DFT results

* ordered Sn0.125Si0.875 (P21/m, monoclinic), Al-on-Sn substitution, on 1 of 8 sublattice sites: mBEEF density of electronic states g(E) within roughly 0.4 eV on either side of the Fermi level 0.109 states/eV per atom
* La5In3O (lanthanum indium oxide) (Fmmm, orthorhombic), Pb-on-In substitution (9-fold site), on 1 of 12 sublattice sites: DFT (PBEsol) density of electronic states g(E) within roughly 0.4 eV on either side of the Fermi level 1.025 states/eV per atom
* Nb7Rh (R-3m): r2SCAN meta-GGA density of electronic states g(E) within roughly 0.4 eV on either side of the Fermi level 0.858 states/eV per atom
* ordered HfS0.5Se1.25Te0.25 (P3m1, trigonal): MS0 density of electronic states g(E) within roughly 0.4 eV on either side of the Fermi level 0.143 states/eV per atom